Within PET-OMat-S (machine-learned potential), MgIn (P4/mmm) (under biaxial strain of +1% in the (110) plane) (remark: doubtful: it relaxed to a cell whose proportions differ from the given one's by over 8%) is found to have a lowest optical phonon at the zone centre (negative if imaginary) of 127.0 cm⁻¹. In4SbAs2P (P-42m) was studied in PBE+D3 (remark: doubtful), where its shear modulus (Hill average) equals 22.83 GPa, its Young's modulus (Hill average) equals 59.51 GPa, its elastic constant C11 equals 71.23 GPa, its elastic constant C12 equals 39.76 GPa, its elastic constant C13 equals 40.31 GPa and its elastic constant C33 equals 70.47 GPa. HfCrN2 (P-6) was studied in SevenNet-l3i5 (machine-learned potential), where its energy of formation equals -0.94 eV per atom. Within HSEsol, TiNiSi (F-43m) (-0.8% uniaxial strain along [111]) is found to have a computed smallest direct gap of 1.714 eV. Li2PbSbBi (P4mm) was studied in vdW-DF-cx, where its volume equals 28.4 Å³ per atom. Al4PAsSb2 (P3m1) (in the Ga4PAsSb2 lattice) was studied in PET-MAD-S 1.6 (machine-learned potential), where its lowest optical phonon at the zone centre (negative if imaginary) equals 46.27 cm⁻¹. Si4C3Ge (P3m1) was studied in rev-vdW-DF2, where its density of states within about 0.2 eV of the Fermi level equals 0.218 states/eV per atom. PbSnSSe (Amm2) (under uniaxial strain of -1% in the [100] direction) was studied in rev-vdW-DF2 (remark: doubtful), where its mean electron mass equals 0.21 electron masses.